Simulation summary

| Compound | Case | Theory | TS bond length of the new H-C bond [angstrom] | TS bond length of the new Al-O bond [angstrom] | TS bond length of the scissile O-H bond [angstrom] | TS bond length of the scissile Al-C bond [angstrom] | Lower bound on the imaginary frequency of the transition state [1/cm] |
|---|---|---|---|---|---|---|---|
| α-cristobalite SiO2(101) at a hydroxyl coverage of 4.9 nm⁻² (one OH per silanol Si) | reaction O-H* + O-AlMe(OiPr)* → (O)2Al(OiPr)* + CH4 (later ligand exchange; following O-H* + AlMe2(OiPr) → O-AlMe(OiPr)* + CH4; the grafted Al is bonded to one O and one OH of the surface), A_cell = 1.63 nm² | r2SCAN+rVV10 | 1.52 | 1.85 | 1.17 | 2.05 | 1156 |